{"formula": "Li2MnZrSe4", "sg": "P2/m, No. 10", "case": "AFM, alternating (010) planes", "xc": "SOGGA", "remark": "doubtful: it includes the strain energy of another functional's geometry", "energy relative to the ferromagnetic start [meV per Mn atom]": -26.17}
{"formula": "W2Re2Se5Te3", "sg": "P3m1", "xc": "TM", "remark": "doubtful: it includes the strain energy of another functional's geometry", "formation energy [eV/atom]": -0.21}
{"formula": "Au3PSe4", "sg": "Pmn21, No. 31", "xc": "PET-OMAD-S (machine-learned potential)", "remark": "without LO-TO splitting", "highest zone-center phonon frequency [cm-1]": 362}
{"formula": "BiSbSe4", "sg": "P-1", "xc": "rev-vdW-DF2", "calculated smallest direct gap [eV]": 0.496}
{"formula": "LiMgFeO3", "sg": "Imm2, No. 44", "case": "+1.5% uniaxial strain parallel to [001]", "xc": "LMBJ", "largest spin moment on one atom [μB]": 4.089}
{"formula": "HfNbF6", "sg": "Fm-3m, No. 225", "case": "(111) plane strained biaxially by +0.5%", "xc": "r2SCAN", "lattice constant a [Å]": 8.280, "density [g/cm³]": 4.510, "mean distance to the nearest neighbour [Å]": 2.026, "shortest distance from F to its first shell of neighbours [Å]": 2.011, "longest distance from F to its first shell of neighbours [Å]": 2.129, "strain normal to the (111) plane [%]": -1.043}
{"formula": "Ba2FeNbO6", "sg": "P4/mmm, No. 123", "case": "input geometry with Cm symmetry", "xc": "LAK", "density of states within about 0.2 eV of the Fermi level [states/eV per atom]": 0.106, "spin polarisation near the Fermi level [%]": -40.56, "largest spin moment on one atom [μB]": 4.113}
{"formula": "Ag2Al", "sg": "Pmmn", "case": "-1.5% biaxial strain in the (001) plane, other dimensions held", "xc": "EAM (force field)", "energy relative to the unstrained cell [meV/atom]": 5.759, "mean in-plane stress, positive in tension [GPa]": -3.857}